Calculated properties

Zr2Ru3GeSi3 (Amm2) was studied in MACE-MPA-0 (machine-learned potential), where its ΔH_f equals -0.6 eV per atom.

AlInTaHf (No. 99) was studied in TM, where its ΔH_f equals -0.2 eV per atom.

yavapaiite-type BaGeP2O8 (C2/m) was studied in SCAN+rVV10, where its ΔH_f equals -2.7 eV per atom.

SnPt2La (No. 166) was studied in r2SCAN+SOC, where its ΔH_f equals -0.9 eV per atom.

Ag2Sb2SeS5 (Cm) was studied in PBEsol, where its ΔH_f equals -0.1 eV per atom.

Within mBEEF, half-Heusler RhHfAs (No. 216) is found to have a ΔH_f of -1.1 eV per atom.

KRb3Po2 (No. 115) was studied in PBEsol+SOC (remark: doubtful: it includes the strain energy of another functional's geometry), where its ΔH_f equals -0.8 eV per atom.

Within r2SCAN+rVV10, ScSbO4 (No. 14) (remark: doubtful: it includes the strain energy of another functional's geometry) is found to have a ΔH_f of -2.7 eV per atom.

PtZrHfS6 (No. 156) was studied in r2SCAN+D3(BJ), where its ΔH_f equals -1.4 eV per atom.

Cd3Mg2O5 (No. 44) was studied in r²SCAN, where its ΔH_f equals -1.8 eV per atom.

Within AM05, InGaAl3P5 (R3m) (remark: doubtful: it includes the strain energy of another functional's geometry) is found to have a ΔH_f of -0.4 eV per atom.

LiRbSe (No. 129) was studied in LDA, where its ΔH_f equals -1.3 eV per atom.

Ti4InMgC2 (P-6m2) was studied in SCAN, where its ΔH_f equals -0.7 eV per atom.

Sc2LaH3At6 (No. 8) was studied in LDA, where its ΔH_f equals -1.2 eV per atom.

Within HSE06, MgCd3Te4 (P-43m) is found to have a ΔH_f of -0.7 eV per atom.

SnZn2SiSbAs3 (No. 1) was studied in HSE06, where its ΔH_f equals -0.2 eV per atom.

Within r²SCAN, Ba2SrNb2O8 (R-3m) is found to have a ΔH_f of -3.1 eV per atom.

Within PBEsol, ZnMg4S2Se3 (No. 44) is found to have a ΔH_f of -1.2 eV per atom.

Within BLYP+D3(BJ), HgCd4STe4 (No. 160) (remark: doubtful: it includes the strain energy of another functional's geometry) is found to have a ΔH_f of -0.3 eV per atom.

Ga5IrTi (No. 123) was studied in BEEF-vdW, where its ΔH_f equals -0.3 eV per atom.

In experiments on PdSi (Pnma), the formation enthalpy is -54 kJ/mol. Within HSE06, PdSi (No. 129) is found to have a ΔH_f of -0.6 eV per atom.

Co2LaGeP (No. 107) was studied in r²SCAN, where its ΔH_f equals -0.8 eV per atom.

Within r2SCAN+D4, Al2In4NAs5 (No. 6) (remark: doubtful: it includes the strain energy of another functional's geometry) is found to have a ΔH_f of -0.3 eV per atom.

Within PET-OMat-S (machine-learned potential), Mg3Cd3Pt4Au2 (I4/mmm) is found to have a ΔH_f of -0.5 eV per atom.